First-principles data

aqueous [Ru(C₃H₄N₂)(H₂O)₅]³⁺ ion, octahedral, doublet, ligand bound by 1 ring N, protonated at ring N; ligand, in any protonation state: imidazole; B3LYP-D4/C-PCM with no outer waters; distance from the Ru center to the ligand's coordinated ring nitrogen 2.000 Å; shortest Ru–OH2 bond length 2.037 Å; longest Ru–OH2 bond length 2.095 Å
aqueous-phase [Ru(C₃H₄N₂)(OH)(H₂O)₄]+, octahedral, singlet, ligand bound by 1 ring N, protonated at ring N; ligand, in any protonation state: imidazole; B3LYP-D4/C-PCM with no outer waters; distance from the Ru center to the ligand's coordinated ring nitrogen 2.032 Å; d(Ru–OH) 2.068 Å; shortest Ru–OH2 bond length 2.146 Å; longest Ru–OH2 bond length 2.211 Å
aqueous-phase [Ru(C₆H₄N₃)(H₂O)₅]+, octahedral, singlet, ligand bound by 1 ring N; ligand, in any protonation state: benzotriazole; B3LYP-D4/C-PCM with no outer waters; distance from the Ru center to the ligand's coordinated ring nitrogen 1.976 Å; shortest Ru–OH2 bond length 2.133 Å; longest Ru–OH2 bond length 2.198 Å
aqueous [Ru(C₇H₆N₂)(H₂O)₅]³⁺ ion, octahedral, doublet, ligand bound by 1 ring N, protonated at ring N; ligand, in any protonation state: benzimidazole; B3LYP-D4/C-PCM with no outer waters; distance from the Ru center to the ligand's coordinated ring nitrogen 1.994 Å; shortest Ru–OH2 bond length 2.046 Å; longest Ru–OH2 bond length 2.094 Å